DFT results

compound & case & functional & remark & result \\
\hline
4H-CSi & vanadium replacing silicon complexed with phosphorus replacing silicon, 4H polytype, charge +1, C1 symmetry, local vibrational mode: the only one, mostly of atoms other than the defect's P, in a phonon gap & r2SCAN & its lab check passed, but had no case like this & isotope shift of the harmonic wavenumber (¹³C in place of ¹²C at a C 1.79 Å from the defect's P) -15.4 cm-1 \\
GaN & scandium replacing gallium complexed with boron replacing gallium, charge +1, Cs symmetry, local vibrational mode: the 6th highest of 8, in a phonon gap & r2SCAN & its lab check passed, but had no case like this & isotope shift of the harmonic wavenumber (¹⁰B in place of ¹¹B at the defect's B) 5.1 cm-1 \\